Crystal, Symmetry, Case, Functional, Remark, Result
Ba₅SrS₆, C2/m, at 600 K, r²SCAN+rVV10, -, frequency below which phonons contribute 50% of κ_L 35 1/cm; frequency below which phonons contribute 90% of κ_L 86 1/cm
ZnAu2O4, I41/a, -, r2SCAN, without LO-TO splitting, maximum zone-center phonon frequency (no LO-TO splitting) 622 1/cm